DFT results

RuAl (CsCl prototype), Σ3 (111)[1-10] symmetric tilt grain boundary, Ti on Al site, one solute atom per 0.62 nm²
functional: PBEsol
remark: not checked against measurements; the fracture surfaces are metastable
ΔW_sep per solute atom (Rice-Wang), solute at the most stable site of either fracture surface, negative for embrittlement: -0.36 eV

Si at the bcc Mo Σ11 (113)[1-10] symmetric tilt boundary, one solute atom per 0.99 nm²
functional: r2SCAN
remark: only its sign was checked against measurements
solute-induced change in the work of separation per solute atom in the Rice-Wang model, solute staying where cleavage leaves it (negative = embrittling): -0.26 eV
change in the Griffith work of interfacial separation due to the solute (solute left at the site where cleavage finds it): -0.04 J m-2

oxygen at the coincidence-lattice interface of copper (111) with the aluminum-terminated (0001) face of α-phase Al2O3, one solute atom per 0.72 nm², matched at 13:4 surface cells, rotated by 13.9°, Al2O3 strained by -4.2% and -4.2%
functional: r2SCAN
remark: this method missed its lab check; an idealized interface, with no sites tried inside the Al2O3; the cell's two interfaces act on each other across the thin layer; the fracture surfaces are metastable
free-surface minus interface segregation energy per solute atom (Rice-Wang, negative = embrittling), with the solute on the Al2O3 fracture surface: 3.47 eV
solute-induced change in the work of separation per unit area, with the solute left on the Al2O3 fracture surface: 0.77 J m-2

fcc Ir Σ9 (221)[1-10] symmetrical tilt grain boundary with N impurity, one solute atom per 0.89 nm²
functional: RPBE
remark: only its sign in r2SCAN was checked against measurements
solute-induced change in the work of separation per solute atom in the Rice-Wang model, solute staying where cleavage leaves it (negative = embrittling): -2.08 eV

Sn replacing Ti at the (011) twin boundary in C54-phase TiSi2, one solute atom per 1.13 nm², with a the shortest axis and c the longest
functional: RPBE
remark: not checked against measurements; the fracture surfaces are metastable
solute-induced change in the work of separation per solute atom in the Rice-Wang model, solute staying where cleavage leaves it (negative = embrittling): -3.00 eV

Sc at the Σ5 (210)[001] symmetric tilt grain boundary in fcc Cu, one solute atom per 0.86 nm²
functional: PBEsol
remark: only its sign in r2SCAN was checked against measurements
solute-induced change in the work of separation per solute atom in the Rice-Wang model, solute staying where cleavage leaves it (negative = embrittling): 0.28 eV

P_Al at the Σ5 (310)[001] STGB in L1₂ Al3Sc, one solute atom per 1.06 nm²
functional: r2SCAN
remark: not checked against measurements
solute-induced change in the work of separation per solute atom in the Rice-Wang model, solute staying where cleavage leaves it (negative = embrittling): -0.08 eV
change in the Griffith work of interfacial separation due to the solute (solute left at the site where cleavage finds it): -0.01 J m-2
solute segregation energy to the free surface of Al3Sc, substitutional bulk reference, no migration to another surface site after cleavage (negative favours segregation): -1.16 eV

sulfur segregated at the Cu(111)∥N-terminated wz-AlN(000-1) coincidence interface, one solute atom per 0.72 nm², matched at 13:9 surface cells, rotated by 13.9°, AlN strained by -2.2% and -2.2%
functional: PBEsol
remark: the same calculation in r2SCAN missed its lab check; an idealized interface, with no sites tried inside the AlN; the fracture surfaces are metastable; the conductor would break within itself first
solute-induced change in the work of separation per solute atom in the Rice-Wang model, solute on the Cu side after fracture (negative = embrittling): -1.87 eV

NiSi (MnP-type), (101) twin boundary, Cu on Si site, one solute atom per 1.01 nm²
functional: r2SCAN
remark: not checked against measurements; the fracture surfaces are metastable
ΔW_sep per solute atom (Rice-Wang), solute at the most stable site of either fracture surface, negative for embrittlement: -0.31 eV
solute-induced change in work of separation, with the solute at its most stable site on either fracture surface: -0.05 J m-2
free-surface segregation energy ΔE_seg^FS in NiSi, relative to the solute on a substitutional bulk site, for the most stable site on either fracture surface (negative = segregation favored): -0.42 eV

bismuth at the coincidence-lattice interface of copper (111) with the (0001) face of β-phase Si3N4, one solute atom per 0.50 nm², matched at 9:1 surface cells, rotated by 0°, Si3N4 strained by -0.3% and -0.3%
functional: r2SCAN
remark: this method missed its lab check; an idealized interface, with no sites tried inside the Si3N4; the conductor would break within itself first; the fracture surfaces are metastable
solute-induced change in the work of separation per solute atom in the Rice-Wang model, solute on the Cu side after fracture (negative = embrittling): -2.18 eV
change in work of separation per unit area (solute on the Cu fracture surface): -0.70 J m-2

chlorine at the coherent interface between Rh(111) and Ru(0001), one solute atom per 0.75 nm², matched at 1:1 surface cells, rotated by 0°, Ru strained by -0.6% and -0.6%
functional: PBEsol
remark: the same calculation in r2SCAN missed its lab check; an idealized interface, with no sites tried inside the Ru; the conductor would break within itself first
solute-induced change in the work of separation per solute atom in the Rice-Wang model, solute on the Ru side after fracture (negative = embrittling): -5.08 eV

interstitial C at the Σ9 (221)[1-10] symmetric tilt grain boundary in fluorite CoSi2, one solute atom per 1.27 nm²
functional: PBEsol
remark: not checked against measurements
solute-induced change in the work of separation per solute atom in the Rice-Wang model, solute staying where cleavage leaves it (negative = embrittling): 0.45 eV